- beta-Ga2O3 (space group C2/m), interstitial Ga: r2SCAN metastable (2+/3+) triple donor level above the valence band 2.65 eV, metastable (+/2+) double donor level above the valence band 2.63 eV
- ZnTe (space group F-43m), N on Te's site next to N on Te's site: HSE06 (remark: a lower state of N_Te–N_Te(-1) may be missing) metastable (2-/-) double acceptor level above the valence band 0.54 eV, metastable (2-/-) double acceptor level below the conduction band 1.70 eV